DFT results

Ca2FeCoO6 in Fm-3m was studied in LDA, where its net magnetic moment equals 0.52 μB/atom. MoCsF₃ in Pm3̄m, no. 221 (keeping the CsMnF₃ lattice) was studied in PBE, where its net magnetic moment equals 0.00 μB/atom. Within SCAN, MgNiAsCl in P-6m2 (remark: doubtful) is found to have a net magnetic moment of 0.44 μB/atom. Cs2MnNiI6 in P-3m1 (-3.6% uniaxial strain along [1-100]) was studied in PBE, where its net magnetic moment equals 0.30 μB/atom. V₃TiO₈ in C2/m, no. 12 (sheared by +1.5% between the [100] and [010] axes) was studied in PBEsol, where its net magnetic moment equals 0.25 μB/atom. FeNi2Ge in P4/mmm (+2% biaxial strain in the (001) plane, other dimensions held) was studied in r2SCAN (remark: not the ground state), where its net magnetic moment equals 0.90 μB/atom. CrInBr₃ in P2₁/c, no. 14 ((001)-plane biaxial strain: -1%) was studied in r2SCAN+rVV10, where its net magnetic moment equals 0.80 μB/atom. Ru₆ZrSi₆ in P6/mmm, no. 191 was studied in r2SCAN (remark: doubtful), where its net magnetic moment equals 0.16 μB/atom.